| formula | system | method | remark | result |
|---|---|---|---|---|
| CHC(CF3)O adsorbed on Rh(211) | - | optB88-vdW//rev-vdW-DF2 | the same calculation in rev-vdW-DF2 missed its lab check | formation energy (against CH4(g), H2O(g), HF(g) and H2(g)) 4.46 eV |
| OBO adsorbed on the Ir (211) facet | - | RPBE//rev-vdW-DF2 | the same calculation in rev-vdW-DF2 missed its lab check | formation energy (against H2O(g), BH3(g) and H2(g)) -2.38 eV |
| H_O (one H on an O site) in amorphous In-Ga-Zn oxide with In:Ga:Zn = 2:1:2 | mean over sites, Fermi level at the conduction band minimum, against ½O2 and ½H2 | HSE06 hybrid DFT | a learned potential made the glass; not checked against measurements | formation energy (charge +1) 2.92 eV |
| substitutional nitrogen impurity (N_O) in an amorphous oxide of In and Ga in the atomic ratio 1:1 | at an O site originally bonded to Ga at 1.98 Å, Ga at 2.04 Å, In at 2.16 Å, In at 2.54 Å, Fermi level at the conduction band minimum, against ½N2 and ½O2 | r2SCAN meta-GGA | a learned potential made the glass; not checked against measurements, and a related check on crystals missed; one site in one model | formation energy (charge +1) 5.11 eV; formation energy (charge -1) 3.85 eV |
| Mo(HCl)(NH)Cl3 on β-Mo2N(001) with both Mo and N atoms in the terminating layer | - | optB88-vdW//rev-vdW-DF2 | the same calculation in rev-vdW-DF2 missed its lab check | formation energy (against Mo(s), HCl(g), NH3(g) and H2(g)) -6.18 eV |
| CHC(O)CHC adsorbed on the Mo (110) facet | - | optB88-vdW//rev-vdW-DF2 | the same calculation in rev-vdW-DF2 missed its lab check | formation energy (against CH4(g), H2O(g) and H2(g)) 3.18 eV |
| Co(CH3NC(CH3)NCH2)(Me-amd) adsorbed on Co/Si-terminated CoSi(100) | Me-amd: N,N'-dimethylacetamidinate | rev-vdW-DF2 | this method missed its lab check; some starts fell apart, so it may be short-lived | formation energy (against Co(s), CH4(g), NH3(g) and H2(g)) 6.17 eV |
| an interstitial N2 molecule in amorphous In-Ga-Zn oxide (In:Ga:Zn = 4:1:1) | at a site beside a void where it rests at charge 0 as an N2 molecule, with N bonded to no metal, and N bonded to no metal, Fermi level at the conduction band minimum, against N2 gas | HISS | a learned potential made the glass; not checked against measurements; without dispersion; one site in one model | formation energy (charge 0) 1.27 eV |
| cyclo[C(CH3)CH2CH2CHCH] adsorbed on Sc/Si-terminated ScSi(010) (axes c < a < b) | - | r2SCAN+rVV10//rev-vdW-DF2 | the same calculation in rev-vdW-DF2 missed its lab check; the program warned about an electronic state | formation energy (against CH4(g) and H2(g)) 5.23 eV |
| CNH adsorbed on the Co/Si-terminated CoSi2(110) surface | - | RPBE//rev-vdW-DF2 | the same calculation in rev-vdW-DF2 missed its lab check | formation energy (against CH4(g), NH3(g) and H2(g)) 2.40 eV |
| interstitial O2 molecule in In2O3 (amorphous) | at a site beside a void where it rests at charge 0 as a triplet O2 molecule, with O bonded to no metal, and O bonded to no metal, Fermi level at the conduction band minimum, against O2 gas | HISS | a learned potential made the glass; not checked against measurements, and a related check on crystals missed; without dispersion; one site in one model; includes a lasting rearrangement of the glass | formation energy (charge -2) 0.35 eV |
| cyclo[C(CHCH)CHCHCHCH]* on Co(0001) | - | rev-vdW-DF2 | this method missed its lab check | formation energy (against CH4(g) and H2(g)) 6.38 eV |
| Cl interstitial in amorphous In-Zn-O (In:Zn = 1:2) | at a site where it rests at charge -1 as a chloride ion, with Cl bonded to Zn at 2.60 Å, In at 2.64 Å, Zn at 2.69 Å, Zn at 2.77 Å, Fermi level at the conduction band minimum, against ½Cl2 | r2SCAN meta-GGA | a learned potential made the glass; not checked against measurements; one site in one model | formation energy (charge -1) -0.79 eV |
| substitutional F at the O site in amorphous InGaZnO4 quenched at 270 K/ps | at an O site originally bonded to Ga at 1.84 Å, Zn at 2.05 Å, In at 2.14 Å, Zn at 2.18 Å, Fermi level at the conduction band minimum, against ½F2 and ½O2 | r2SCAN meta-GGA | a learned potential made the glass; not checked against measurements; one site in one model; in a larger cell the conduction band may take its electrons | formation energy (charge -1) 1.29 eV |
| O vacancy near the a-HfO2/monolayer-WSe2 interface | 1.5 Å into the amorphous HfO2 from interface 2, at a site bonded to 3 Hf, Fermi level at the VBM of monolayer WSe2, against O2 molecules | HSE06+D3(BJ) | one site in one model; a nearby site is lower; a lower state of another sort isn't counted; a lower structure may be missing; not checked against measurements | formation energy (charge +2) 2.96 eV |
| substitutional fluorine impurity (F_O) in an amorphous oxide of Ga and Zn in the atomic ratio 1:5 | at an O site originally bonded to Ga at 1.80 Å, Zn at 1.89 Å, Zn at 1.98 Å, Fermi level at the conduction band minimum, against ½F2 and ½O2 | r2SCAN meta-GGA | a learned potential made the glass; not checked against measurements; one site in one model; the ion has left its site, so it's more like an interstitial near a neutral vacancy | formation energy (charge -1) 1.14 eV |
| adsorbed CH3CH2C on the Si-terminated (011) facet of PtSi (axes chosen so that b < a < c) | - | RPBE//rev-vdW-DF2 | the same calculation in rev-vdW-DF2 missed its lab check; the surface itself rearranges | formation energy (against CH4(g) and H2(g)) 3.92 eV |
| CHCCH adsorbed on the Cu (111) facet | - | optB88-vdW//rev-vdW-DF2 | the same calculation in rev-vdW-DF2 missed its lab check | formation energy (against CH4(g) and H2(g)) 5.24 eV |
| V_O near the a-SiO2/a-InGaZnO4 interface, model 2 | 6.6 Å into the amorphous InGaZnO4 from interface 1, at a site bonded to 3 Ga + 1 In, Fermi level at the VBM of amorphous InGaZnO4, against O2 molecules | r2SCAN meta-GGA | one site in one model; a nearby site is lower; a lower state of another sort isn't counted; a lower structure may be missing; not checked against measurements | formation energy (charge +2) 2.14 eV |
| CH2CH adsorbed on the (110) facet of Al3Ta with Al as the terminating layer | - | rev-vdW-DF2 | this method missed its lab check | formation energy (against CH4(g) and H2(g)) 2.21 eV |
| fluorine substituting for oxygen in amorphous indium gallium zinc oxide (In:Ga:Zn = 1:4:1) | at an O site originally bonded to Ga at 1.81 Å, Ga at 1.87 Å, Zn at 1.94 Å, Fermi level at the conduction band minimum, against ½F2 and ½O2 | HISS | a learned potential made the glass; not checked against measurements; one site in one model | formation energy (charge +1) 0.42 eV; formation energy (charge -1) 0.67 eV |
| SiF2I on Si-terminated tetragonal MoSi2(112) | - | RPBE//rev-vdW-DF2 | the same calculation in rev-vdW-DF2 missed its lab check; some starts fell apart, so it may be short-lived | formation energy (against HF(g), SiH4(g), HI(g) and H2(g)) -3.33 eV |
| V_O near the a-HfO2/a-Al2O3 interface | 1.7 Å into the amorphous HfO2 from interface 2, at a site bonded to 1 Al + 2 Hf, Fermi level at the VBM of amorphous HfO2, against O2 molecules | HISS | one site in one model; not checked against measurements | formation energy (charge 0) 6.98 eV |
| Ta(CH3)(NH)Cl2 adsorbed on N-terminated ε-TaN(10-11) | - | optB88-vdW//rev-vdW-DF2 | the same calculation in rev-vdW-DF2 missed its lab check; some starts fell apart, so it may be short-lived | formation energy (against Ta(s), CH4(g), HCl(g), NH3(g) and H2(g)) -5.78 eV |
| cyclo[CH(SiCl2)CHCHCHCH] adsorbed on the Si-terminated (011) surface of MnP-type RhSi (b < a < c) | - | optB88-vdW//rev-vdW-DF2 | the same calculation in rev-vdW-DF2 missed its lab check | formation energy (against HCl(g), SiH4(g), CH4(g) and H2(g)) 1.45 eV |
| near-interface V_N, Si3N4 on the polar faces of Al0.25Ga0.75N | 2.3 Å into the amorphous Si3N4 from interface 2, the N face, (000-1), of Al0.25Ga0.75N against Si3N4, at a site bonded to 3 Si, Fermi level at the VBM of Al0.25Ga0.75N, against N2 molecules | HISS | one site in one model; includes a wider rearrangement of the stack; not converged with the cell's size; not checked against measurements | formation energy (charge +3) -7.82 eV |
| substitutional nitrogen impurity (N_O) in an amorphous oxide of In and Zn in the atomic ratio 2:1 | at an O site originally bonded to In at 2.13 Å, In at 2.17 Å, In at 2.18 Å, In at 2.24 Å, Fermi level at the conduction band minimum, against ½N2 and ½O2 | DD-PBE0 | a learned potential made the glass; not checked against measurements, and a related check on crystals missed; one site in one model | formation energy (charge +1) 5.00 eV; formation energy (charge -1) 4.15 eV |
| H(ads) on NiSi(111) with mixed Ni–Si termination and 2.6 Si(ads) per nm² already present | 1.16 nm² cell | r2SCAN+rVV10//rev-vdW-DF2 | the same calculation in rev-vdW-DF2 missed its lab check on clean surfaces | formation energy (against H2(g)) -0.44 eV; change in adsorption energy from the clean surface (positive if weaker) 0.30 eV |
| F interstitial in amorphous In-Zn-O (In:Zn = 1:5) | at a site where it rests at charge -1 as a fluoride ion, with F bonded to Zn at 1.99 Å, Zn at 2.01 Å, Zn at 2.17 Å, Fermi level at the conduction band minimum, against ½F2 | HISS | a learned potential made the glass; not checked against measurements; one site in one model; includes a lasting rearrangement of the glass | formation energy (charge -1) -4.28 eV |
| hydrogen at an interstitial site near the junction of monoclinic-phase HfO2(001) and amorphous SiO2 | 6.3 Å into the amorphous SiO2 from interface 1, bonded to 1 O at charge +1, bonded to 1 Si at charge -1, Fermi level at the VBM of monoclinic HfO2, against H2 molecules | HSE06 hybrid DFT | one site in one model; its depth differs with its charge; not checked against measurements | formation energy (charge -1) 5.62 eV |
| O-O dimer formed by self-trapped holes (peroxide, defect charge +2) in an amorphous oxide with cation ratio In:Ga:Zn = 5:1:3 | on atoms within a few Å of an O site at the top of the valence band, originally bonded to Zn at 2.00 Å, In at 2.09 Å, In at 2.14 Å, Fermi level at the conduction band minimum, against the perfect film | DD-PBE0 | a learned potential made the glass; not checked against measurements, and a related check on crystals missed; one site in one model | formation energy (charge +2) 3.09 eV |
| adsorbed CHCCH on the Si-terminated (011) facet of IrSi (axes chosen so that b < a < c) | - | RPBE//rev-vdW-DF2 | the same calculation in rev-vdW-DF2 missed its lab check | formation energy (against CH4(g) and H2(g)) 5.11 eV |